Relaxed structures from a DFT study of Be on Ga's site at the Ga core of the Frank partial of vacancy type in GaAs (F-43m)

They can include metastable forms and reference structures, such as a clean host or a free molecule. Learned potentials proposed many of the starting structures, and made any amorphous part.

The defect in the dipole's cell (As308BeGa307, charge -1), relaxed in r2SCAN:
616
Lattice="21.3215 -21.2769 -1.8854 20.0624 21.2769 1.9412 0 0 16.0337" pbc="T T T"
Ga 26.286 -11.031 0.029
As 26.289 -8.576 0.032
Ga 28.532 -7.595 0.007
As 33.064 -7.451 0.032
Ga 7.864 -6.639 0.044
As 28.502 -5.19 0.021
Ga 24.034 -4.464 0.041
As 7.915 -4.169 0.032
Ga 30.53 -3.838 0.034
As 35.275 -3.736 0.05
Ga 10.279 -3.615 -0.031
Ga 3.351 -2.955 0.031
As 24.308 -2.049 0.037
Ga 29.452 -1.679 0.039
Be 26.412 -1.213 0.017
As 3.494 -0.47 0.043
As 37.703 -0.357 0.05
As 19.1 -18.344 0.092
Ga 21.486 -17.579 0.094
As 21.579 -15.116 0.073
Ga 23.936 -14.333 0.06
Ga 16.941 -14.099 0.077
As 23.967 -11.871 0.05
As 17.002 -11.632 0.071
Ga 19.348 -10.939 0.065
Ga 12.427 -10.403 0.078
As 19.389 -8.488 0.063
As 12.446 -7.947 0.09
Ga 21.713 -7.731 0.053
Ga 14.815 -7.388 0.06
Ga 35.269 -6.262 0.051
As 21.739 -5.286 0.053
As 14.851 -4.956 0.061
Ga 17.199 -4.326 0.067
Ga 37.631 -2.854 0.056
As 17.259 -1.908 0.089
Ga 19.579 -1.178 0.068
Ga 12.708 -0.596 0.095
Ga 14.961 2.115 0.216
As 12.604 1.735 0.869
Ga 9.471 7.575 1.787
As 7.357 6.188 1.939
As 14.092 7.655 1.924
As 9.53 10.033 1.876
As 16.307 11.024 1.95
Ga 11.683 11.339 1.912
Ga 27.457 -14.284 2.035
As 27.472 -11.783 2.039
Ga 29.684 -10.611 2.014
As 29.756 -8.15 2.029
Ga 25.151 -7.751 2.039
Ga 31.886 -6.768 2.036
As 25.154 -5.306 2.035
Ga 27.406 -4.351 2.026
As 31.871 -4.262 2.035
As 4.504 -3.834 2.033
Ga 6.893 -3.164 2.034
Ga 34.041 -2.939 2.045
As 27.652 -1.912 1.984
Ga 23.059 -1.263 1.986
As 7.172 -0.65 2.023
As 34.051 -0.308 2.04
Ga 4.81 0.32 2.021
Ga 31.848 0.991 2.024
As 23.009 1.17 2.039
Ga 25.334 1.917 1.969
As 4.966 2.821 2.011
As 32.15 3.474 2.02
Ga 7.374 3.611 2.018
Ga 34.532 4.029 2.023
As 25.306 4.334 2.013
As 18.541 4.521 2.043
Ga 27.642 4.925 2.02
Ga 20.831 5.298 2.024
As 34.648 6.518 2.013
As 27.721 7.36 2.007
As 20.846 7.739 1.993
Ga 30.099 7.862 2.008
Ga 23.162 8.475 1.997
Ga 16.338 8.582 1.963
As 30.122 10.321 2
As 23.187 10.921 1.983
Ga 25.526 11.604 1.99
Ga 18.612 11.864 1.964
As 25.561 14.053 1.979
As 18.635 14.321 1.955
Ga 20.975 15.103 1.966
As 21.042 17.564 1.959
As 22.675 -18.406 2.103
Ga 17.929 -17.492 2.094
As 25.115 -15.145 2.067
As 18.058 -15.012 2.081
Ga 20.418 -14.275 2.078
As 20.477 -11.811 2.068
As 13.545 -11.335 2.071
Ga 22.813 -11.038 2.056
Ga 15.897 -10.714 2.074
As 22.843 -8.581 2.053
As 15.925 -8.263 2.074
As 8.958 -7.566 2.056
Ga 18.273 -7.617 2.066
Ga 11.308 -6.962 2.064
As 18.304 -5.181 2.07
As 11.326 -4.478 2.07
Ga 20.621 -4.445 2.053
Ga 13.736 -4.113 2.067
As 20.731 -2.012 2.05
As 13.713 -1.718 2.075
Ga 16.093 -1.077 2.079
Ga 38.944 0.452 2.051
As 16.262 1.315 2.092
Ga 18.531 2.09 2.059
Ga 13.996 5.261 2.127
As 11.57 4.748 2.536
As 12.748 1.499 3.386
As 10.847 6.886 3.662
Ga 29.474 -1.706 3.869
Ga 12.896 8.281 3.906
As 12.889 10.713 3.923
As 15.146 14.248 3.943
As 17.499 17.597 3.948
As 19.965 20.876 3.949
Ga 26.273 -11.032 4.045
As 26.281 -8.575 4.045
As 12.448 -7.936 4.045
Ga 28.509 -7.567 4.025
As 33.068 -7.462 4.038
As 28.498 -5.172 4.034
Ga 24.022 -4.54 4.045
Ga 30.544 -3.847 4.047
As 35.275 -3.738 4.047
Ga 3.351 -2.959 4.029
As 24.101 -2.107 4.046
Ga 19.583 -1.17 4.04
Ga 26.36 -1.215 4.048
As 3.499 -0.474 4.001
Ga 1.158 0.397 3.997
As 30.515 0.479 4.026
Ga 35.347 0.509 4.033
As 26.39 1.163 4.037
Ga 21.875 2.008 4.036
Ga 15.046 2.11 4.027
As 8.554 2.616 4.046
As 35.61 3.043 4.032
Ga 3.745 3.655 3.996
As 28.732 4.115 4.044
As 21.918 4.446 4.034
Ga 31.118 4.474 4.038
Ga 24.229 5.174 4.031
Ga 17.435 5.344 4.045
As 31.207 6.935 4.018
Ga 33.57 7.48 4.02
As 24.273 7.61 3.998
As 17.439 7.777 3.987
Ga 26.609 8.273 3.989
Ga 19.737 8.583 3.998
As 26.64 10.709 3.988
As 19.748 11.032 3.976
Ga 29.014 11.249 4.001
Ga 15.13 11.771 3.952
Ga 22.075 11.795 3.984
As 22.119 14.253 3.973
Ga 24.472 14.969 3.984
Ga 17.463 15.128 3.957
Ga 19.867 18.398 3.958
As 19.1 -18.345 4.102
Ga 21.487 -17.582 4.107
As 21.577 -15.119 4.085
Ga 23.933 -14.338 4.075
Ga 16.937 -14.109 4.083
As 23.959 -11.874 4.063
As 16.998 -11.642 4.075
Ga 19.344 -10.948 4.073
Ga 12.434 -10.392 4.06
As 19.381 -8.499 4.07
Ga 21.704 -7.749 4.059
Ga 14.814 -7.368 4.084
Ga 7.857 -6.636 4.06
Ga 35.27 -6.264 4.056
As 21.717 -5.306 4.059
As 14.843 -4.931 4.093
Ga 17.196 -4.323 4.074
As 7.9 -4.162 4.064
Ga 37.631 -2.853 4.062
As 17.262 -1.904 4.061
Ga 12.712 -0.786 4.134
As 37.702 -0.356 4.053
Ga 8.248 0.114 4.149
As 19.571 1.261 4.087
As 15.172 4.504 4.087
Ga 10.269 -3.64 4.176
Ga 11.03 3.093 4.25
As 10.354 -1.221 4.816
Ga 28.607 1.819 4.794
Ga 9.556 7.335 5.786
As 9.595 9.883 5.831
As 7.346 6.15 5.901
As 13.993 7.524 5.939
Ga 11.683 11.319 5.924
Ga 27.491 -14.306 6.048
As 27.487 -11.8 6.036
Ga 29.714 -10.657 5.956
As 29.77 -8.181 6.001
Ga 31.887 -6.77 6.035
Ga 27.41 -4.371 6.046
As 31.881 -4.261 6.043
As 4.468 -3.849 6.042
As 27.742 -1.947 6.05
Ga 22.973 -1.263 6.048
As 34.118 -0.343 6.047
Ga 4.664 0.34 6.031
Ga 31.912 0.848 6.031
As 22.944 1.166 6.048
Ga 25.224 1.91 6.037
As 4.949 2.823 6
As 32.143 3.397 6.027
Ga 7.374 3.603 6.018
Ga 34.513 4.013 6.034
As 25.34 4.34 6.03
Ga 27.669 5.056 6.027
Ga 20.814 5.286 6.039
As 34.642 6.505 6.027
As 27.708 7.456 6.014
As 20.859 7.731 5.998
Ga 30.104 7.88 6.017
Ga 16.251 8.513 5.981
Ga 23.171 8.474 6
As 30.13 10.335 6.009
As 23.188 10.918 5.989
As 16.282 10.977 5.962
Ga 25.531 11.584 5.998
Ga 18.591 11.841 5.975
As 25.56 14.039 5.991
As 18.625 14.304 5.964
Ga 20.967 15.094 5.973
As 21.041 17.558 5.963
As 22.687 -18.405 6.115
Ga 17.925 -17.493 6.103
As 25.133 -15.146 6.075
As 18.054 -15.012 6.09
Ga 20.413 -14.276 6.087
As 20.474 -11.813 6.078
As 13.533 -11.318 6.078
Ga 22.809 -11.039 6.067
Ga 15.894 -10.731 6.079
As 22.839 -8.583 6.064
As 15.923 -8.285 6.077
Ga 25.148 -7.757 6.051
As 8.972 -7.573 6.062
Ga 18.267 -7.627 6.075
Ga 11.357 -7.09 6.077
As 25.152 -5.309 6.054
As 18.293 -5.193 6.076
As 11.412 -4.662 6.084
Ga 20.608 -4.46 6.063
Ga 13.749 -4.01 6.1
Ga 6.835 -3.166 6.065
Ga 34.063 -2.956 6.053
As 20.66 -2.026 6.065
As 13.863 -1.566 6.14
Ga 16.215 -1.034 6.082
As 6.923 -0.635 6.085
Ga 38.951 0.45 6.059
As 16.062 1.368 6.133
Ga 18.398 2.104 6.076
As 18.512 4.532 6.069
Ga 13.901 5.075 6.074
As 12.108 3.435 6.385
As 10.387 -1.185 7.343
Ga 28.605 1.82 7.269
As 10.702 6.868 7.843
Ga 12.83 8.205 7.936
As 12.871 10.666 7.934
Ga 26.286 -11.036 8.045
As 26.291 -8.58 8.049
Ga 28.538 -7.608 8.024
As 33.063 -7.45 8.048
As 28.514 -5.203 8.038
As 7.916 -4.169 8.049
Ga 10.28 -3.615 7.986
Ga 3.35 -2.955 8.048
Ga 26.355 -1.243 8.04
Ga 8.335 0.21 7.963
Ga 1.155 0.398 8.035
As 30.524 0.492 8.039
As 26.393 1.142 8.032
As 8.585 2.824 8.045
As 35.607 3.04 8.04
Ga 3.765 3.655 8.005
As 28.728 4.116 8.015
As 21.924 4.447 8.041
Ga 31.117 4.466 8.02
Ga 24.227 5.191 8.017
As 31.206 6.929 8.019
Ga 33.564 7.49 8.025
As 24.269 7.621 8.014
As 17.449 7.776 7.982
Ga 26.609 8.271 8.035
Ga 19.744 8.579 7.992
As 26.637 10.705 8.013
As 19.749 11.028 7.981
Ga 29.009 11.247 8.011
Ga 15.109 11.757 7.957
Ga 22.074 11.787 7.991
As 15.138 14.242 7.951
As 22.11 14.244 7.981
Ga 24.458 14.958 7.988
Ga 17.459 15.126 7.964
As 17.5 17.598 7.955
Ga 19.873 18.401 7.965
As 19.989 20.88 7.957
As 19.099 -18.344 8.108
Ga 21.486 -17.579 8.111
As 21.578 -15.117 8.09
Ga 23.936 -14.335 8.077
Ga 16.938 -14.105 8.095
As 23.966 -11.873 8.067
As 16.997 -11.638 8.088
Ga 19.343 -10.949 8.082
Ga 12.427 -10.404 8.095
As 19.377 -8.499 8.08
As 12.445 -7.948 8.107
Ga 21.7 -7.753 8.069
Ga 14.814 -7.389 8.076
Ga 7.865 -6.639 8.061
Ga 35.269 -6.263 8.068
As 21.708 -5.31 8.07
As 14.849 -4.958 8.078
Ga 24.009 -4.542 8.058
Ga 17.196 -4.328 8.084
Ga 30.553 -3.866 8.051
As 35.277 -3.738 8.067
Ga 37.633 -2.854 8.072
As 24.088 -2.11 8.055
As 17.248 -1.909 8.105
Ga 29.517 -1.7 8.06
Ga 19.564 -1.174 8.085
Ga 12.712 -0.596 8.112
As 3.494 -0.47 8.059
As 37.702 -0.357 8.066
Ga 35.346 0.507 8.062
As 19.571 1.257 8.053
Ga 21.87 2.011 8.056
As 15.114 4.519 8.118
Ga 17.392 5.345 8.079
Ga 14.962 2.114 8.233
Ga 10.73 4.363 8.159
As 12.605 1.734 8.886
Ga 9.471 7.576 9.803
As 14.092 7.656 9.941
As 9.53 10.034 9.892
Ga 11.683 11.34 9.929
Ga 29.685 -10.614 10.033
Ga 27.412 -4.38 10.042
As 4.504 -3.834 10.05
As 27.724 -1.953 10.043
As 7.172 -0.65 10.04
Ga 4.811 0.32 10.038
Ga 25.301 1.95 10.048
As 4.966 2.821 10.027
As 32.144 3.461 10.044
Ga 7.374 3.611 10.034
Ga 34.527 4.022 10.043
As 25.299 4.358 10.04
Ga 27.645 4.921 10.042
Ga 20.831 5.298 10.046
As 7.357 6.188 9.955
As 34.644 6.512 10.031
As 27.722 7.357 10.023
As 20.847 7.739 10.011
Ga 30.1 7.86 10.025
Ga 23.162 8.473 10.019
Ga 16.338 8.582 9.979
As 30.122 10.319 10.016
As 23.188 10.919 10.001
As 16.306 11.024 9.966
Ga 25.526 11.603 10.007
Ga 18.612 11.864 9.981
As 25.562 14.052 9.995
As 18.635 14.32 9.972
Ga 20.974 15.103 9.983
As 21.042 17.563 9.976
As 22.675 -18.406 10.12
Ga 17.928 -17.493 10.112
As 25.115 -15.145 10.084
As 18.057 -15.013 10.098
Ga 20.418 -14.277 10.095
Ga 27.457 -14.285 10.052
As 20.476 -11.814 10.085
As 27.472 -11.784 10.057
As 13.544 -11.337 10.088
Ga 22.813 -11.041 10.074
Ga 15.896 -10.716 10.091
As 22.84 -8.585 10.071
As 15.922 -8.265 10.092
As 29.757 -8.153 10.05
Ga 25.151 -7.761 10.056
As 8.958 -7.567 10.072
Ga 18.27 -7.621 10.085
Ga 11.308 -6.962 10.082
Ga 31.889 -6.773 10.059
As 25.152 -5.314 10.058
As 18.297 -5.185 10.089
As 11.326 -4.478 10.087
Ga 20.613 -4.453 10.079
As 31.882 -4.268 10.058
Ga 13.736 -4.114 10.085
Ga 6.893 -3.164 10.051
Ga 34.048 -2.94 10.065
As 20.688 -2.017 10.08
As 13.715 -1.718 10.095
Ga 22.995 -1.252 10.07
Ga 16.096 -1.077 10.103
As 34.056 -0.313 10.06
Ga 38.943 0.452 10.069
Ga 31.849 0.971 10.06
As 22.991 1.177 10.062
As 16.262 1.315 10.111
Ga 18.531 2.089 10.082
As 18.541 4.52 10.062
Ga 13.996 5.261 10.143
As 11.57 4.748 10.553
As 12.748 1.499 11.403
As 10.847 6.887 11.679
Ga 12.896 8.282 11.922
As 12.888 10.715 11.941
Ga 28.509 -7.568 12.047
Ga 3.351 -2.958 12.046
As 3.499 -0.474 12.018
Ga 1.158 0.397 12.013
Ga 15.046 2.11 12.046
Ga 3.745 3.654 12.013
As 31.206 6.935 12.035
Ga 33.569 7.479 12.037
As 24.273 7.61 12.023
As 17.439 7.777 12.004
Ga 26.61 8.271 12.007
Ga 19.737 8.583 12.016
As 26.64 10.708 12.005
As 19.748 11.033 11.992
Ga 29.014 11.248 12.018
Ga 15.129 11.771 11.969
Ga 22.075 11.795 12.001
As 15.145 14.248 11.961
As 22.119 14.253 11.99
Ga 24.472 14.969 12.001
Ga 17.462 15.128 11.973
As 17.499 17.597 11.966
Ga 19.867 18.398 11.975
As 19.964 20.876 11.966
As 19.101 -18.345 12.119
Ga 21.488 -17.582 12.124
As 21.577 -15.119 12.102
Ga 23.933 -14.338 12.092
Ga 16.938 -14.107 12.1
As 23.959 -11.874 12.081
As 16.999 -11.641 12.093
Ga 26.273 -11.033 12.062
Ga 19.345 -10.947 12.09
Ga 12.434 -10.391 12.078
As 26.281 -8.575 12.065
As 19.381 -8.498 12.087
As 12.448 -7.936 12.063
Ga 21.705 -7.749 12.077
As 33.068 -7.462 12.063
Ga 14.814 -7.368 12.103
Ga 7.857 -6.636 12.076
Ga 35.27 -6.264 12.075
As 21.717 -5.306 12.08
As 28.498 -5.173 12.057
As 14.843 -4.931 12.112
Ga 24.023 -4.54 12.069
Ga 17.196 -4.323 12.097
As 7.9 -4.162 12.08
Ga 30.545 -3.851 12.051
As 35.275 -3.738 12.069
Ga 37.631 -2.853 12.081
As 24.101 -2.107 12.075
As 17.262 -1.905 12.09
Ga 19.583 -1.17 12.089
Ga 26.36 -1.216 12.061
As 37.702 -0.356 12.072
As 30.513 0.481 12.074
Ga 35.347 0.509 12.057
As 26.393 1.162 12.065
As 19.57 1.261 12.111
Ga 21.873 2.009 12.075
As 8.554 2.616 12.062
As 35.609 3.043 12.051
As 28.731 4.115 12.067
As 21.919 4.446 12.057
As 15.172 4.504 12.104
Ga 31.116 4.474 12.058
Ga 24.23 5.174 12.072
Ga 17.435 5.344 12.064
Ga 10.269 -3.64 12.193
Ga 29.478 -1.707 12.195
Ga 12.713 -0.786 12.152
Ga 8.247 0.114 12.165
Ga 11.03 3.093 12.266
As 10.354 -1.221 12.833
Ga 28.607 1.826 12.841
Ga 9.556 7.335 13.804
As 7.346 6.151 13.918
As 9.595 9.883 13.85
Ga 11.683 11.319 13.944
Ga 29.713 -10.655 13.976
As 29.769 -8.179 14.023
Ga 4.663 0.34 14.048
As 4.949 2.823 14.017
Ga 7.374 3.604 14.035
Ga 27.666 5.055 14.05
As 34.644 6.508 14.044
As 13.993 7.525 13.956
As 27.707 7.454 14.032
As 20.859 7.731 14.016
Ga 30.102 7.88 14.034
Ga 16.25 8.514 13.998
Ga 23.171 8.476 14.021
As 30.13 10.336 14.025
As 23.188 10.92 14.007
As 16.282 10.978 13.979
Ga 25.532 11.584 14.014
Ga 18.591 11.842 13.992
As 25.561 14.039 14.008
As 18.625 14.305 13.981
Ga 20.967 15.095 13.99
As 21.04 17.558 13.98
As 22.687 -18.405 14.132
Ga 17.927 -17.491 14.12
As 25.133 -15.145 14.093
As 18.055 -15.01 14.108
Ga 20.415 -14.274 14.104
Ga 27.491 -14.305 14.065
As 20.475 -11.81 14.095
As 27.487 -11.799 14.054
As 13.534 -11.317 14.095
Ga 22.81 -11.035 14.085
Ga 15.895 -10.728 14.097
As 22.841 -8.579 14.082
As 15.926 -8.283 14.094
Ga 25.148 -7.747 14.069
As 8.972 -7.572 14.079
Ga 18.271 -7.623 14.093
Ga 11.357 -7.09 14.095
Ga 31.885 -6.766 14.059
As 25.153 -5.302 14.077
As 18.3 -5.189 14.095
As 11.412 -4.662 14.101
Ga 20.616 -4.453 14.089
Ga 27.405 -4.344 14.061
As 31.872 -4.257 14.067
Ga 13.748 -4.01 14.118
As 4.468 -3.849 14.059
Ga 6.835 -3.166 14.081
Ga 34.056 -2.955 14.073
As 20.702 -2.022 14.096
As 27.669 -1.909 14.106
Ga 23.036 -1.276 14.132
Ga 16.214 -1.034 14.107
As 6.923 -0.635 14.101
As 34.112 -0.339 14.068
Ga 38.952 0.45 14.077
Ga 31.911 0.869 14.064
As 22.956 1.157 14.071
Ga 25.248 1.872 14.102
Ga 18.398 2.105 14.099
As 32.147 3.41 14.05
Ga 34.517 4.019 14.053
As 25.347 4.313 14.057
As 18.512 4.533 14.088
Ga 13.9 5.076 14.09
Ga 20.814 5.287 14.062
As 13.861 -1.566 14.16
As 16.062 1.369 14.152
As 12.107 3.435 14.402
Ga 28.556 1.809 15.319
As 10.384 -1.185 15.36
As 10.702 6.867 15.86
Ga 8.334 0.21 15.98
As 26.399 0.974 16.045
Ga 3.765 3.655 16.022
As 28.724 4.11 16.035
Ga 31.11 4.471 16.036
Ga 24.234 5.183 16.033
As 31.203 6.933 16.036
Ga 33.562 7.492 16.042
As 24.27 7.616 16.03
As 17.448 7.777 15.999
Ga 12.83 8.204 15.953
Ga 19.743 8.58 16.009
As 12.872 10.665 15.952
As 26.637 10.706 16.03
As 19.749 11.029 15.998
Ga 29.009 11.247 16.028
Ga 15.109 11.757 15.974
Ga 22.073 11.79 16.008
As 15.139 14.242 15.969
As 22.11 14.246 15.998
Ga 24.459 14.958 16.005
Ga 17.459 15.126 15.981
As 17.501 17.598 15.973
Ga 19.873 18.401 15.982
As 19.989 20.88 15.974
Ga 1.156 0.399 16.052
As 30.508 0.499 16.054
Ga 35.347 0.508 16.079
As 19.578 1.255 16.07
Ga 21.881 2.006 16.074
As 8.584 2.824 16.062
As 35.611 3.042 16.057
As 21.927 4.444 16.058
As 15.113 4.52 16.134
Ga 17.391 5.346 16.096
Ga 26.608 8.271 16.052
Ga 10.729 4.362 16.176
